| Formula | Space group | Method | Remark | Formation energy per atom [eV atom⁻¹] |
|---|---|---|---|---|
| In₃Al₄AsSb₆ | R3m | PET-OMAD-S (machine-learned potential) | - | -0.10 |
| C₁₀H₄N₄S₄ | P2₁/c | LDA | doubtful: it includes the strain energy of another functional's geometry | 0.06 |
| NiZnAs | Pmn2₁ | r2SCAN | - | -0.19 |
| HSbTe₂ | C2/m | r2SCAN+D3(BJ) | - | 0.03 |